First-principles data

Formula & Space group & System & Functional & Remark & Result \\
\hline
tetragonal Cu$_2$YLaO$_2$Te$_2$ & P4mm & - & DFT (r2SCAN) & - & ε$_∞$ 8.06; ε$_{ion}$ 11.3; refractive index (RI) 2.84; refractive index anisotropy (Δn) 0.208; optical reflectivity at photon energies below E$_g$ 0.230; electronic contribution to the polarizability 26.2 Å³ per formula unit \\
triclinic WSrN$_3$ & P1 & - & DFT (r2SCAN) & signs depend on the cell's orientation & piezoelectric constant e$_{31}$ 0.74 C m⁻²; piezoelectric constant e$_{32}$ -0.12 C m⁻²; piezoelectric constant e$_{33}$ 1.07 C m⁻²; piezoelectric constant e$_{34}$ -0.44 C m⁻²; piezoelectric constant e$_{35}$ -0.34 C m⁻²; piezoelectric constant e$_{36}$ 0.06 C m⁻² \\
anti-Ruddlesden-Popper Sr$_4$P$_2$O & - & - & r2SCAN+SOC & - & n$_i$ at 900 K 6.4e+15 cm^-3 \\
monoclinic K$_2$Se$_2$O$_7$ & C2/c & conduction-band electrons & HSE06+SOC & - & (S²σ/τ)_max at T = 300 K 3.4 ×10¹⁰ W/(m K² s); (S²σ/τ)_max at T = 600 K 9.1 ×10¹⁰ W/(m K² s); (S²σ/τ)_max at T = 900 K 15 ×10¹⁰ W/(m K² s) \\
cubic AlScF$_6$ & Fm$\bar{3}$m & conduction-band electrons & HSE06+SOC & The electrons are so heavy that they may hop rather than move in bands, which the calculation assumes & thermopower at 900 K for a doping level of 1e+18 cm⁻³ -923 μV K⁻¹; thermopower at 900 K for a doping level of 1e+19 cm⁻³ -724 μV K⁻¹; thermopower at 900 K for a doping level of 1e+20 cm⁻³ -526 μV K⁻¹; thermopower at 900 K for a doping level of 1e+21 cm⁻³ -326 μV K⁻¹ \\
tetragonal Ga$_3$Fe & P4$_2$/mnm & - & DFT (r2SCAN) & - & thermal pressure coefficient along the a axis at 300 K 3.3 MPa/K; compressive thermal stress along b per unit temperature rise in a fixed cell at 300 K 3.3 MPa/K; compressive thermal stress along c per unit temperature rise in a fixed cell at 300 K 2.7 MPa/K \\
orthorhombic Ga$_5$P$_3$Te$_3$ & Pmm2 & - & r2SCAN+rVV10 & - & avg. on-site spring constant k of Ga 149 N/m; avg. on-site spring constant k of P 186 N/m; avg. on-site spring constant k of Te 120 N/m \\
elpasolite BiNaRb$_2$F$_6$ & - & - & DFT (r2SCAN) & has imaginary modes & softest phonon mode frequency (negative if unstable) -64 cm^-1; maximum phonon frequency 481 cm^-1 \\
hexagonal AuScGe & P6$_3$mc & - & r2SCAN+SOC & The undoped crystal's own electrons and holes change the coefficient by 10 μV/K or more up to 10²⁰ per cm³ at 300 K, up to 10²⁰ at 600 K and up to 10²⁰ at 900 K, and the second set's often at heavier doping and lower temperature too. Those values, of which some even have their sign reversed, hang on the overlap, and on giving electrons and holes the same relaxation time. r2SCAN can close a real gap. HSE06 gives these bands no gap & undoped conductivity σ divided by scattering time τ at 300 K 26 ×10¹⁸ per Ω m s; undoped conductivity σ divided by scattering time τ at 600 K 32 ×10¹⁸ per Ω m s; undoped conductivity σ divided by scattering time τ at 900 K 38 ×10¹⁸ per Ω m s \\
triclinic Sb$_8$Se$_9$S$_3$ & P$\bar{1}$ & Sb 3d photoelectron line, reference: antimony, in space group 166 & DFT (r2SCAN) & - & binding energy with respect to the top of the valence band 528.52 eV; core-level ΔE$_b$ 0.32 eV; ΔBE (initial-state contribution) -0.30 eV; core-level shift due to final-state effects 0.61 eV \\
tetragonal Ca$_2$SrSbN & P4/mmm & at a temperature of 600 K & DFT (r2SCAN) & - & intragrain lattice thermal conductivity along a for a grain size of 100 nm 1.9 W m-1 K-1; single-grain lattice thermal conductivity κ$_l$ (b axis, 100 nm grain) 1.9 W m-1 K-1; grain-interior phonon thermal conductivity parallel to c at 100 nm grain size 1.5 W m-1 K-1 \\
paralaurionite (PbOHCl) & - & - & r2SCAN+rVV10 & - & nearest-neighbour O–H distance 0.97 Å; nearest-neighbour Pb–O distance 2.39 Å; nearest-neighbour H–Cl distance 2.66 Å \\
SrMg2FeH8 & P-3m1 & - & DFT (r2SCAN) & - & maximum phonon frequency 1916 cm^-1; phonon band centre 796 cm^-1; Debye temperature θ$_D$ from the average phonon frequency 1526 K; widest gap in the phonon density of states 530 cm^-1; zero-point energy correction 148.0 meV per atom; specific isochoric heat capacity c$_v$ at T = 298 K 0.694 kJ/(kg K) \\
triclinic V$_4$O$_7$F$_5$ & P1 & at a temperature of 300 K & r2SCAN+U & - & cubic-to-harmonic force ratio in percent at classical thermal displacements 15; percentage contribution of four-phonon processes to the scattering of heat-carrying phonons 11; 100 × κ$_C$/(κ$_P$ + κ$_C$) 17 \\
Sr4Mn3O8Cl2 & I4/mmm & at 300 K & r2SCAN+U+rVV10 & - & lattice component of thermal conductivity (κ$_l$) 5.3 W m-1 K-1; lattice thermal conductivity κ$_l$ in the absence of isotopic disorder 5.3 W m-1 K-1; κ$_{lat}$ (grain size 100 nm) 4.2 W m-1 K-1; phonon thermal diffusivity 2.1 mm²/s; isochoric heat capacity per unit volume 2.47 MJ/(m³ K); heat-capacity-weighted mean anharmonic linewidth relative to frequency (%) 2.5 \\
MgCd4O5 & I4/m & - & r2SCAN+SOC & The undoped crystal's own electrons and holes change the coefficient by 10 μV/K or more up to 10¹⁹ per cm³ at 600 K and up to 10²⁰ at 900 K, and the second set's often at heavier doping and lower temperature too. Those values, of which some even have their sign reversed, hang on the gap, and on giving electrons and holes the same relaxation time. r2SCAN usually makes a gap too narrow. HSE06 gives these bands a gap of 1.33 eV & n$_i$ at 600 K 4.9e+17 cm^-3; n$_i$ at 900 K 4.7e+18 cm^-3 \\
CaZnAsF & P4/nmm & - & DFT (r2SCAN) & - & maximum phonon frequency 415 cm^-1; highest zone-centre LO frequency 415 cm^-1; phonon band centre 182 cm^-1; Debye temperature θ$_D$ from the average phonon frequency 348 K; widest gap in the phonon density of states 0 cm^-1; zero-point energy correction 33.8 meV per atom \\
tetragonal InCu$_2$BSe$_4$ & I$\bar{4}$ & at a temperature of 300 K & DFT (r2SCAN) & - & cubic-to-harmonic force ratio in percent at classical thermal displacements 19; percentage contribution of four-phonon processes to the scattering of heat-carrying phonons 11; 100 × κ$_C$/(κ$_P$ + κ$_C$) 4 \\
MgCdSe2 & Cm & - & r2SCAN+rVV10 & - & spontaneous electric polarisation (P$_s$) 50.2 μC/cm2; upper limit of the energy barrier to polarisation reversal 69.5 meV per atom; polar well depth ΔE per atom (upper bound) 69.5 meV per atom; upper bound on the ideal switching field 22.8 MV/cm; energy difference ΔE (non-polar reference minus polar structure) 69.5 meV per atom \\
γ-BaAlF5 & P21 & - & DFT (r2SCAN) & signs depend on the cell's orientation & Pockels coefficient r$_{12}$ 1.86 pm/V; Pockels coefficient r$_{61}$ 1.43 pm/V; Pockels coefficient r$_{32}$ -0.88 pm/V; Pockels coefficient r$_{22}$ -0.32 pm/V; Pockels coefficient r$_{43}$ 0.13 pm/V; Pockels coefficient r$_{63}$ 0.07 pm/V \\
cubic TiAl$_3$N$_4$ & Pm$\bar{3}$m & N 1s photoelectron line, reference: TiN, in space group 225 & DFT (r2SCAN) & - & Fermi-referenced E$_B$ 398.03 eV; core-level ΔE$_b$ 0.86 eV; ΔBE (initial-state contribution) 0.13 eV; core-level shift due to final-state effects 0.73 eV \\
BaTa2O6 & C2/m & at 300 K & DFT (r2SCAN) & - & cubic-to-harmonic force ratio in percent at classical thermal displacements 15; percentage contribution of four-phonon processes to the scattering of heat-carrying phonons 9; 100 × κ$_C$/(κ$_P$ + κ$_C$) 4 \\
triclinic BaV$_2$P$_4$O$_{14}$ & P$\bar{1}$ & at a temperature of 600 K & r2SCAN+U & - & cubic-to-harmonic force ratio in percent at classical thermal displacements 18; percentage contribution of four-phonon processes to the scattering of heat-carrying phonons 15; 100 × κ$_C$/(κ$_P$ + κ$_C$) 27 \\
NiAlCrO4 & P41 & at 300 K & r2SCAN+U & - & 50% quantile of the κ$_L$-weighted phonon frequency distribution 92 cm^-1; 90% quantile of the κ$_L$-weighted phonon frequency distribution 281 cm^-1 \\
monoclinic Ag$_2$SiS$_3$ & Cc & - & DFT (r2SCAN) & - & second-order elastic constant C$_{11}$ 68.8 GPa; second-order elastic constant C$_{12}$ 45.6 GPa; second-order elastic constant C$_{13}$ 41.3 GPa; second-order elastic constant C$_{22}$ 102 GPa; second-order elastic constant C$_{23}$ 49.2 GPa; second-order elastic constant C$_{33}$ 92.0 GPa \\
P2TeSe6 & R3 & electrons & HSE06+SOC & - & thermopower at 300 K for a doping level of 1e+18 cm⁻³ -594 μV K⁻¹; thermopower at 300 K for a doping level of 1e+19 cm⁻³ -397 μV K⁻¹; thermopower at 300 K for a doping level of 1e+20 cm⁻³ -209 μV K⁻¹; thermopower at 300 K for a doping level of 1e+21 cm⁻³ -58 μV K⁻¹ \\
monoclinic Ba$_2$CoB$_2$O$_6$ & C2/m & at a temperature of 600 K & r2SCAN+U & - & κ$_L$ along a 1.5 W m-1 K-1; κ$_L$ along b 1.6 W m-1 K-1; lattice part of the thermal conductivity along c 1.1 W m-1 K-1 \\
Li3NbO4 & I-43m & - & DFT (r2SCAN) & - & frequency of the most intense Raman mode 827 cm^-1; percentage of the total Raman spectral area in the strongest line 36; Raman efficiency (strongest line) 240 ×10⁻⁹ per cm per sr; Raman efficiency summed over all modes 670 ×10⁻⁹ per cm per sr; average high-frequency dielectric constant ε$_∞$ 3.70 \\
perovskite HfBaS$_3$ & - & - & r2SCAN+SOC & - & σ$_a$/τ (undoped, 900 K) 0.0013 ×10¹⁸ per Ω m s; conductivity-to-relaxation-time ratio (undoped, b direction, 900 K) 0.0017 ×10¹⁸ per Ω m s; σ$_{cc}$/τ at zero doping and T = 900 K 0.0012 ×10¹⁸ per Ω m s \\
orthorhombic ScYS$_3$ & Pnma & at a temperature of 300 K & DFT (r2SCAN) & - & median mean free path of heat carriers 8.1 nm; κ-weighted median phonon speed 2.7 km/s; median heat-carrier lifetime 3.1 ps \\
tetragonal Ag$_2$SiP$_2$ & I$\bar{4}$2d & - & DFT (r2SCAN) & - & root-mean-square displacement of Ag along one axis at 0 K 0.051 Å; root-mean-square displacement of Si along one axis at 0 K 0.048 Å; root-mean-square displacement of P along one axis at 0 K 0.049 Å \\
rhombohedral B$_6$As & R$\bar{3}$m & - & DFT (r2SCAN) & - & thermal expansion contribution to the band gap temperature coefficient at 300 K -0.02 meV/K; ΔE$_g$ from zero-point lattice expansion -18 meV; thermal expansion contribution to the band gap renormalization at 300 K (including zero-point expansion) -21 meV \\